At the r2SCAN level, La2Pd6Sn (P-3m1) shows a CIELAB lightness of 77, an a* (CIELAB colour) of 2, a b* of 2 and a C* of 3. At the r2SCAN level, PdAsSe (No. 14) shows a CIELAB lightness of 75, an a* (CIELAB colour) of 0.00, a b* of -3 and a C* of 3. At the r2SCAN level, CaHfZn2 (No. 123) shows a CIELAB lightness of 78, an a* (CIELAB colour) of -3, a b* of 2 and a C* of 3. At the r2SCAN level, CrIrPt2 (No. 123) shows a CIELAB lightness of 82, an a* (CIELAB colour) of 3, a b* of -4 and a C* of 5. According to r2SCAN, YbCuSb (P63/mmc) has a CIELAB lightness of 78, an a* (CIELAB colour) of -4, a b* of 1 and a C* of 4. At the r2SCAN level, CsOsIrP2 (No. 119) shows a CIELAB lightness of 68, an a* (CIELAB colour) of 1, a b* of -3 and a C* of 3. According to r2SCAN, Rb3LiTl2F9 (P-3m1) has a CIELAB lightness of 27, an a* (CIELAB colour) of 12, a b* of 17 and a C* of 21. According to r2SCAN, La5Pb3I (No. 193) has a CIELAB lightness of 74, an a* (CIELAB colour) of -3, a b* of 5 and a C* of 6. At the r2SCAN level, NbW2Mo (No. 225) shows a CIELAB lightness of 80, an a* (CIELAB colour) of 2, a b* of 2 and a C* of 2. At the r2SCAN level, HfCo4Ag (No. 216) shows a CIELAB lightness of 80, an a* (CIELAB colour) of 4, a b* of 4 and a C* of 6. According to r2SCAN+rVV10, Y8BiSb3Te4 (No. 166) has a CIELAB lightness of 62, an a* (CIELAB colour) of -3, a b* of -4 and a C* of 5. At the r2SCAN level, HfRhZn11 (No. 12) shows a CIELAB lightness of 78, an a* (CIELAB colour) of 2, a b* of 2 and a C* of 3. According to r2SCAN, W2Ni3Ir4 (No. 12) has a CIELAB lightness of 81, an a* (CIELAB colour) of 1, a b* of -2 and a C* of 2. At the r2SCAN level, La7Sn3 (C2/m) shows a CIELAB lightness of 79, an a* (CIELAB colour) of 1, a b* of 3 and a C* of 3. At the r2SCAN level, NdGeSi (No. 74) shows a CIELAB lightness of 81, an a* (CIELAB colour) of 1, a b* of 4 and a C* of 4. According to r2SCAN+rVV10, RbPTeSe3 (No. 12) has a CIELAB lightness of 58, an a* (CIELAB colour) of -3, a b* of -5 and a C* of 6. According to r2SCAN, Mg2Pd3Cu2 (No. 12) has a CIELAB lightness of 81, an a* (CIELAB colour) of 0.00, a b* of 4 and a C* of 4. According to r2SCAN, BaCu5Ga7 (No. 44) has a CIELAB lightness of 87, an a* (CIELAB colour) of 0.00, a b* of 1 and a C* of 1. At the r2SCAN level, ScHf2AuN (No. 123) shows a CIELAB lightness of 76, an a* (CIELAB colour) of -2, a b* of -4 and a C* of 5. At the r2SCAN+rVV10 level, Y6C2Bi3 (No. 139) shows a CIELAB lightness of 69, an a* (CIELAB colour) of -2, a b* of 0.00 and a C* of 2. At the r2SCAN level, La5Ga2 (No. 72) shows a CIELAB lightness of 85, an a* (CIELAB colour) of -1, a b* of 1 and a C* of 2. At the r2SCAN level, ZrIr3Si2 (No. 12) shows a CIELAB lightness of 75, an a* (CIELAB colour) of -1, a b* of 1 and a C* of 1. According to r2SCAN, BaMgZn3 (No. 131) has a CIELAB lightness of 83, an a* (CIELAB colour) of -2, a b* of -1 and a C* of 2. According to r2SCAN, TiVPtZn (No. 216) has a CIELAB lightness of 82, an a* (CIELAB colour) of -1, a b* of 3 and a C* of 3.